Simulation summary

With optB88-vdW//rev-vdW-DF2, we obtain for (CH3)3CNH2(ads) → CH3C(CH2)(CH3)NH2(ads) + H(ads) on Ru(0001) with 1.3 nm⁻² of preadsorbed hexafluoroacetylacetonate (1.59 nm² cell, hfac: hexafluoroacetylacetonate) (remark: the same calculation in rev-vdW-DF2 missed its lab check on clean surfaces' barriers; the clean surface's cell may differ in width) a difference in gas-referenced transition-state energy between the covered and clean surfaces (covered − clean) of -0.75 eV. With optB88-vdW//rev-vdW-DF2, we obtain for the reaction IrF6* + H* → IrF5* + HF* on Ir(211) precovered with 5.5 H per nm² (1.09 nm² cell) (remark: the same calculation in rev-vdW-DF2 missed its lab check on clean surfaces' barriers; only an estimate, as no saddle converged; it binds differently on the clean surface; the clean surface's value is doubtful) a difference in gas-referenced transition-state energy between the covered and clean surfaces (covered − clean) of 0.93 eV. Calculations on the reaction (CH3)2NNH2* → N(CH3)2* + NH2* on Rh(111) precovered with 2.5 Me-amd per nm² (1.57 nm² cell, Me-amd: N,N'-dimethylacetamidinate) with optB88-vdW//rev-vdW-DF2 (remark: the same calculation in rev-vdW-DF2 missed its lab check on clean surfaces' barriers; the clean surface's cell may differ in width) yield a difference in gas-referenced transition-state energy between the covered and clean surfaces (covered − clean) of 0.61 eV. With optB88-vdW//rev-vdW-DF2, we obtain for the decomposition of surface-bound HCOOH to surface-bound HCOO and H on Mo(110) with 2.9 coadsorbed (CH3)3CN per nm² (1.75 nm² cell) (remark: the same calculation in rev-vdW-DF2 missed its lab check on clean surfaces' barriers; the clean surface's cell may differ in width) a difference in gas-referenced transition-state energy between the covered and clean surfaces (covered − clean) of 0.20 eV.